Computed values

formula & symmetry & functional & colour CIELAB (L*) & colour CIELAB (a*) & colour CIELAB (b*) & colour CIELAB (C*) \\
\hline
CrMnCo2 & P4/mmm, no. 123 & r2SCAN & 83 & -3 & 0.00 & 3 \\
BaPtSb2 & Cmcm, no. 63 & r2SCAN+rVV10 & 73 & 0.00 & 2 & 2 \\